Computed values

According to PBEsol ΔSCF on r²SCAN+rVV10 geometries, a C atom (in C4H10Al; bonded to 3 H and C; one of 2 alike) of the adsorbed product of the step O-H* + AlEt3 → O-AlEt2* + C2H6 on hydroxylated (0001) surface of hexagonal La₂O₃ with 10.0 OH groups per nm² (surface coverage 0.83 nm⁻²) (remark: its lab check passed, but had no case like this; one of several forms of this termination; the surface is metastable, as it has a lower form; the product may have lower forms; a little less sure, as it converged slowly) has a C 1s binding energy (referenced to the vacuum level of the adsorbate-free surface, calibrated to one measured line) of 288.76 eV. According to r²SCAN ΔSCF on r²SCAN+rVV10 geometries, a C atom (in C4H12NSi; bonded to 2 H, N and C; one of 2 alike) of the adsorbed product of the step O-H* + SiH2(NEt2)2 → O-SiH2(NEt2)* + HNEt2 on hydroxylated monoclinic HfO2(-111), with 2.3 terminal OH and 2.3 bridging OH per nm² (coverage 0.76 per nm²) (remark: its lab check passed, but had no case like this; the product may have lower forms) has a C 1s binding energy (referenced to the vacuum level of the adsorbate-free surface, calibrated to one measured line) of 290.42 eV. At the r²SCAN ΔSCF on r²SCAN+rVV10 geometries level, a C atom (in CH2O; bonded to 2 H and O, and to Co of the surface) of the adsorbed product of the step OMe* → H2C=O* + H* (earlier: OMe is adsorbed alone) on clean Co(0001) (surface coverage 1.19 nm⁻²) (remark: the product may have lower forms) shows a BE(C 1s) relative to the Fermi edge with single-line experimental calibration of 284.45 eV. At the HSE06 ΔSCF on r²SCAN+rVV10 geometries level, a C atom (bonded to H and 2 C) of intact adsorbed hexafluoroacetylacetone (enol) on bare In₀.₅Ga₀.₅As(110) surface (surface coverage 0.69 nm⁻²) (remark: its lab check passed, but had no case like this; the alloy is an ordered stand-in) shows a C 1s binding energy (referenced to the vacuum level of the adsorbate-free surface, calibrated to one measured line) of 289.20 eV. According to PBEsol ΔSCF on r²SCAN+rVV10 geometries, a C atom (in CH3Ga; bonded to 3 H and Ga) of reacted GaMe3 (split into CH3Ga (on Ta) and 2 × CH3 (on Ta)) on bare Ta(110) (coverage 0.81 per nm²) (remark: its lab check passed, but had no case like this; other products may be lower; a charge-transfer final state, so the main line may lie higher) has a BE(C 1s) relative to the Fermi edge with single-line experimental calibration of 283.81 eV. According to PBEsol ΔSCF on r²SCAN+rVV10 geometries, a C atom (in C6H16NSi; bonded to 3 H and C; one of 4 alike) of reacted SiH3(NiPr2) (split into C6H16NSi (on Cu) and H (on Cu)) on clean Cu(100) (surface coverage 0.99 nm⁻²) (remark: its lab check passed, but had no case like this; other products may be lower; the hole is probably overscreened in this small cell; a charge-transfer final state, so the main line may lie higher) has a BE(C 1s) relative to the Fermi edge with single-line experimental calibration of 284.95 eV. At the PBEsol ΔSCF on r²SCAN+rVV10 geometries level, a C atom (bonded to 3 H and Al; one of 2 alike) of intact adsorbed AlMe3 on bare GaAs(110) surface (surface coverage 0.74 nm⁻²) (remark: its lab check passed, but had no case like this) shows a C 1s binding energy (referenced to the vacuum level of the adsorbate-free surface, calibrated to one measured line) of 288.51 eV. According to PBEsol ΔSCF on r²SCAN+rVV10 geometries, a C atom (in a molecule with no bond to the surface; bonded to 2 H, O and C; one of 2 alike) of intact adsorbed SiHMe(OEt)2 on α-cristobalite SiO2(101) with 4.9 single silanols per nm² (coverage 0.61 per nm²) (remark: its lab check passed, but had no case like this) has a C 1s binding energy (referenced to the vacuum level of the adsorbate-free surface, calibrated to one measured line) of 292.31 eV. At the HSE06 ΔSCF on r²SCAN+rVV10 geometries level, a C atom (bonded to 3 H and Ga; one of 3 alike) of intact adsorbed GaMe3 on hydroxylated (111) surface of MgO with a bridging OH coverage of 13.1 nm⁻² (surface coverage 1.09 nm⁻²) (remark: its lab check passed, but had no case like this) shows a C 1s binding energy (referenced to the vacuum level of the adsorbate-free surface, calibrated to one measured line) of 286.83 eV. According to PBEsol ΔSCF on r²SCAN+rVV10 geometries, a C atom (in C14H18Ru; bonded to 2 C and Ru, and to Ru of the surface) of reacted Ru(EtCp)2 (rearranged) on bare Ru(0001) (coverage 0.99 per nm²) (remark: its lab check passed, but had no case like this; other products may be lower) has a BE(C 1s) relative to the Fermi edge with single-line experimental calibration of 284.02 eV. At the HSE06 ΔSCF on r²SCAN+rVV10 geometries level, a C atom (in C9H24N3Zr; bonded to 3 H and C; one of 3 alike) of the adsorbed product of the step O-H* + Zr(NEtMe)4 → O-Zr(NEtMe)3* + HNEtMe on hydroxylated monoclinic ZrO2(001), with 7.5 bridging OH per nm² (coverage 0.93 per nm²) (remark: its lab check passed, but had no case like this; the product may have lower forms) shows a C 1s binding energy (referenced to the vacuum level of the adsorbate-free surface, calibrated to one measured line) of 289.66 eV. At the RPBE ΔSCF on r²SCAN+rVV10 geometries level, a C atom (in CO; bonded to O, and to 3 Pt of the surface) of the adsorbed product of the step Ni(CO)4 → Ni(CO)3* + CO* on clean Pt(111) (surface coverage 0.94 nm⁻²) (remark: its lab check passed, but had no case like this; the program warned about the relaxation's electronic state; the product may have lower forms) shows a BE(C 1s) relative to the Fermi edge with single-line experimental calibration of 285.71 eV. According to r²SCAN ΔSCF on r²SCAN+rVV10 geometries, a C atom (in C6H14N; bonded to 3 H and C; one of 4 alike) of the adsorbed product of the step SiH3(NiPr2) → SiH3* + NiPr2* on clean W(110) (surface coverage 0.88 nm⁻²) (remark: its lab check passed, but had no case like this; the product may have lower forms) has a BE(C 1s) relative to the Fermi edge with single-line experimental calibration of 284.55 eV. According to HSE06 ΔSCF on r²SCAN+rVV10 geometries, a C atom (in C2H5Zn; bonded to 2 H, C and Zn) of the adsorbed product of the step O-H* + ZnEt2 → O-ZnEt* + C2H6 on Ge(100)-(2×1), with one OH and one H on each dimer, and every OH on the same side of the row (coverage 0.78 per nm²) (remark: its lab check passed, but had no case like this; the product may have lower forms) has a C 1s binding energy (referenced to the vacuum level of the adsorbate-free surface, calibrated to one measured line) of 288.41 eV. At the PBEsol ΔSCF on r²SCAN+rVV10 geometries level, a C atom (in C8H19N2OW; bonded to N and 3 C; one of 2 alike) of the adsorbed product of the step O-W(NtBu)2(NMe2)* + H2O → O-W(NtBu)2(OH)* + HNMe2 (earlier: W(NtBu)2(NMe2)2 binds at O-H and loses NMe2 as HNMe2) on amorphous InGaZnO₄ surface with OH at an areal density of 6.9 nm⁻² (surface coverage 0.86 nm⁻²) (remark: its lab check passed, but had no case like this; one small patch, and a learned potential made the glass; the surface is metastable, as it has a lower form; the product may have lower forms) shows a C 1s binding energy (referenced to the vacuum level of the adsorbate-free surface, calibrated to one measured line) of 290.78 eV. According to HSE06 ΔSCF on r²SCAN+rVV10 geometries, a C atom (in C9H24N3Ti; bonded to 3 H and N; one of 3 alike) of the adsorbed product of the step O-H* + Ti(NEtMe)4 → O-Ti(NEtMe)3* + HNEtMe on OH-terminated anatase TiO₂(001) (4.7 terminal OH nm⁻²) (surface coverage 0.78 nm⁻²) (remark: its lab check passed, but had no case like this; the real surface's full reconstruction is left out; the product may have lower forms) has a C 1s binding energy (referenced to the vacuum level of the adsorbate-free surface, calibrated to one measured line) of 290.46 eV. According to HSE06 ΔSCF on r²SCAN+rVV10 geometries, a C atom (in a molecule with no bond to the surface; bonded to 3 H and Si; one of 3 alike) of intact adsorbed SiMe3(OMe) on hydroxyl-terminated α-Al₂O₃(0001) at a bridging OH coverage of 15.3 nm⁻² (surface coverage 0.73 nm⁻²) (remark: its lab check passed, but had no case like this) has a C 1s binding energy (referenced to the vacuum level of the adsorbate-free surface, calibrated to one measured line) of 289.03 eV. At the RPBE ΔSCF on r²SCAN+rVV10 geometries level, a C atom (bonded to 3 H and C) of intact adsorbed HNEtMe on clean Si-Co-Si trilayer-terminated CoSi₂(111) (surface coverage 0.91 nm⁻²) (remark: its lab check passed, but had no case like this; the hole is probably overscreened in this small cell) shows a BE(C 1s) relative to the Fermi edge with single-line experimental calibration of 285.74 eV. At the r²SCAN ΔSCF on r²SCAN+rVV10 geometries level, a C atom (bonded to 3 H and N; one of 8 alike) of intact adsorbed Ti(NMe2)4 on clean Al(111) (surface coverage 0.91 nm⁻²) (remark: its lab check passed, but had no case like this; partly dissociated, with a bond stretched by over 18%) shows a BE(C 1s) relative to the Fermi edge with single-line experimental calibration of 285.80 eV. According to HSE06 ΔSCF on r²SCAN+rVV10 geometries, a C atom (in CH3; bonded to 3 H, and to Si of the surface) of reacted SiMe3(NMe2) (split into C4H12NSi (on C and Si) and CH3 (on Si)) on clean hexagonal 4H-SiC(11-20) (surface coverage 0.93 nm⁻²) (remark: its lab check passed, but had no case like this; other products may be lower) has a C 1s binding energy (referenced to the vacuum level of the adsorbate-free surface, calibrated to one measured line) of 288.80 eV and a ΔBE(C 1s) vs. the substrate peak of 0.90 eV. At the PBEsol ΔSCF on r²SCAN+rVV10 geometries level, a C atom (in C2H6Al; bonded to 3 H and Al; one of 2 alike) of the adsorbed product of the step AlMe3 → AlMe2* + Me* on bare TiN(100) surface (surface coverage 0.86 nm⁻²) (remark: its lab check passed, but had no case like this; the program warned about the relaxation's electronic state; the product may have lower forms) shows a BE(C 1s) relative to the Fermi edge with single-line experimental calibration of 284.22 eV. At the PBEsol ΔSCF on r²SCAN+rVV10 geometries level, a C atom (in C4H10AlO; bonded to H, O and 2 C) of reacted AlMe2(OiPr) (split into C4H10AlClO (with Cl from the slab, with no bond to the surface) and CH3 (on Si)) on fully Cl-covered Si(111) (one terminal Cl per top Si) (surface coverage 0.87 nm⁻²) (remark: its lab check passed, but had no case like this; other products may be lower) shows a C 1s binding energy (referenced to the vacuum level of the adsorbate-free surface, calibrated to one measured line) of 291.19 eV. At the r²SCAN ΔSCF on r²SCAN+rVV10 geometries level, a C atom (bonded to H and 2 C; one of 5 alike) of intact adsorbed aniline on clean β-Si₃N₄(10-10) surface (surface coverage 0.76 nm⁻²) (remark: its lab check passed, but had no case like this; at best metastable, as a reacted form is lower; a bond of the surface opens; less sure, as electrons probably drifted into a level that the hole pulls down) shows a C 1s binding energy (referenced to the vacuum level of the adsorbate-free surface, calibrated to one measured line) of 291.46 eV. According to PBEsol ΔSCF on r²SCAN+rVV10 geometries, a C atom (in CHO2; bonded to H and 2 O) of the adsorbed product of the step OH* + HCOOH → O2CH* + H2O on hydroxylated bixbyite In₂O₃(111) surface with 3.4 bridging OH groups per nm² (surface coverage 0.56 nm⁻²) (remark: the product may have lower forms; less sure, as electrons probably drifted into a level that the hole pulls down) has a C 1s binding energy (referenced to the vacuum level of the adsorbate-free surface, calibrated to one measured line) of 292.78 eV. According to r²SCAN ΔSCF on r²SCAN+rVV10 geometries, a C atom (in C9H24HfN3; bonded to 3 H and N; 1.7 Å above the adsorbate-free surface's top heavy atom; one of 2 alike) of the adsorbed product of the step O-H* + Hf(NEtMe)4 → O-Hf(NEtMe)3* + HNEtMe on hydroxylated wurtzite ZnO(10-10), with 3.0 terminal OH, 3.0 bridging OH and 3.0 H2O per nm² (coverage 0.75 per nm²) (remark: its lab check passed, but had no case like this; the product may have lower forms) has a C 1s binding energy (referenced to the vacuum level of the adsorbate-free surface, calibrated to one measured line) of 289.55 eV. According to PBEsol ΔSCF on r²SCAN+rVV10 geometries, a C atom (in CH4GaO; bonded to 3 H and Ga) of the adsorbed product of the step O-GaMe2* + H2O → O-GaMe(OH)* + CH4 (earlier: GaMe3 binds at O-H and loses Me as CH4) on hydroxylated rutile SnO₂(110) with terminal OH groups at 4.7 per nm² and bridging OH groups at 4.7 per nm² (surface coverage 0.78 nm⁻²) (remark: its lab check passed, but had no case like this; the product may have lower forms) has a C 1s binding energy (referenced to the vacuum level of the adsorbate-free surface, calibrated to one measured line) of 289.36 eV. According to HSE06 ΔSCF on r²SCAN+rVV10 geometries, a C atom (in C2H6AlO; bonded to 2 H, C and Al) of the adsorbed product of the step O-AlEt2* + H2O → O-AlEt(OH)* + C2H6 (earlier: AlEt3 monomer binds at O-H and loses Et as C2H6) on amorphous Ta₂O₅ surface with OH at an areal density of 4.7 nm⁻² (surface coverage 0.79 nm⁻²) (remark: its lab check passed, but had no case like this; one small patch, and a learned potential made the glass; the surface is metastable, as it has a lower form; the product may have lower forms) has a C 1s binding energy (referenced to the vacuum level of the adsorbate-free surface, calibrated to one measured line) of 287.69 eV. At the RPBE ΔSCF on r²SCAN+rVV10 geometries level, a C atom (in CH3; bonded to 3 H, and to 3 Rh of the surface; one of 2 alike) of the adsorbed product of the step AlMe2* → AlMe* + Me* (earlier: AlMe3 monomer dissociates at its bond to Me) on clean Rh(111) (surface coverage 1.01 nm⁻²) (remark: its lab check passed, but had no case like this; the product may have lower forms) shows a BE(C 1s) relative to the Fermi edge with single-line experimental calibration of 284.12 eV. According to PBEsol ΔSCF on r²SCAN+rVV10 geometries, a C atom (in C9H24N3Zr; bonded to 2 H, N, C and Zr) of reacted Zr(NEtMe)4 (split into C9H24N3Zr (on Mo and O) and C3H8N (on Mo)) on half-monolayer (2×1) phase of O in triply coordinated sites on Mo(110) (surface coverage 0.55 nm⁻²) (remark: its lab check passed, but had no case like this; other products may be lower) has a BE(C 1s) relative to the Fermi edge with single-line experimental calibration of 285.93 eV. According to RPBE ΔSCF on r²SCAN+rVV10 geometries, a C atom (bonded to 3 C) of intact adsorbed Ru(EtCp)2 on clean NiSi(010) slab (Miller indices referred to the Pnma cell with b shortest) (surface coverage 0.44 nm⁻²) (remark: its lab check passed, but had no case like this; the thin slab distorts; the surface is metastable, as it has a lower form; partly dissociated, with a bond stretched by over 18%) has a BE(C 1s) relative to the Fermi edge with single-line experimental calibration of 284.02 eV. According to PBEsol ΔSCF on r²SCAN+rVV10 geometries, a C atom (bonded to 2 H, C and Zn, and to Al of the surface; C-C 1.55 Å, C-Zn 1.98 Å, C-surface Al 2.27 Å) of intact adsorbed ZnEt2 on AlN(0001), with three F for every four top Al atoms (coverage 1.00 per nm²) (remark: its lab check passed, but had no case like this; the slab has an unscreened polarization field; the slab's own field lowers the top's lines by roughly 0.55 eV against the substrate's; at best metastable, as a reacted form is lower; a bond of the surface opens) has a C 1s binding energy (referenced to the vacuum level of the adsorbate-free surface, calibrated to one measured line) of 291.06 eV. According to RPBE ΔSCF on r²SCAN+rVV10 geometries, a C atom (in C6H14NSi; bonded to 3 H and C; one of 4 alike) of reacted SiH3(NiPr2) (split into C6H14NSi (on Pd) and 3 × H (on Pd)) on clean Pd(111) (surface coverage 0.95 nm⁻²) (remark: its lab check passed, but had no case like this; other products may be lower; the hole is probably overscreened in this small cell) has a BE(C 1s) relative to the Fermi edge with single-line experimental calibration of 284.59 eV.